When monoclinic Ag1 Au1 Br5 in C2/m is calculated with r²SCAN (remark: doubtful: the cells may differ in a second way, such as a distortion that only some of them made, so their differences needn't come from the stated change), the ρ is 5.009 g/cm^3.

When orthorhombic S2 Se1 Te1 Zn4 in Aem2 is calculated with HSE, the ρ is 4.851 g/cm^3, the average nearest-neighbor distance ⟨d$_{NN}$⟩ is 2.405 Å, the lattice parameter a is 8.043 Å, the b is 8.027 Å and the lattice constant c is 11.29 Å.

We ran r²SCAN on BaSrNiSbO6 in F-43m (+1% biaxial strain in the (001) plane) and found that its ρ is 6.595 g/cm^3, its average nearest-neighbor distance ⟨d$_{NN}$⟩ is 2.141 Å, its shortest Sr–neighbor distance in the first coordination shell is 2.808 Å, its longest Sr bond length in the first coordination shell is 2.832 Å and its strain along the (001) plane normal is -0.726 %.

We ran r²SCAN on Mg2HgZn2Te5 in R3m and found that its ρ is 5.290 g/cm^3, its average nearest-neighbor distance ⟨d$_{NN}$⟩ is 2.718 Å, its lattice parameter a is 4.484 Å, its lattice constant c is 55.05 Å and its Mg-site bond length averaged over the 4 nearest neighbours is 2.774 Å.

When Mg6Co2Ag in P-3m1 is calculated with r²SCAN, the ρ is 3.828 g/cm^3, the average nearest-neighbor distance ⟨d$_{NN}$⟩ is 2.745 Å, the lattice parameter a is 4.651 Å, the lattice constant c is 8.603 Å and the Co-site bond length averaged over the 14 nearest neighbours is 3.035 Å.

When monoclinic Cl3 Na1 Sn1 in Pm is calculated with HSE, the ρ is 2.453 g/cm^3, the average nearest-neighbor distance ⟨d$_{NN}$⟩ is 2.676 Å, the lattice parameter a is 5.684 Å, the b is 4.319 Å, the lattice constant c is 7.061 Å and the lattice parameter β (conventional cell) is 104.4 degrees.

When Ge2CuS3 in P-3m1 is calculated with r²SCAN, the ρ is 4.903 g/cm^3, the average nearest-neighbor distance ⟨d$_{NN}$⟩ is 2.561 Å, the lattice parameter a is 3.658 Å, the lattice constant c is 8.914 Å and the Cu-site bond length averaged over the 6 nearest neighbours is 2.514 Å.

We ran GGA-PBEsol on orthorhombic Co5 Mn3 in Pmm2 and found that its ρ is 9.551 g/cm^3, its average nearest-neighbor distance ⟨d$_{NN}$⟩ is 2.380 Å, its lattice parameter a is 2.420 Å, its b is 7.766 Å, its lattice constant c is 4.251 Å and its Mn-site bond length averaged over the 12 nearest neighbours is 2.414 Å.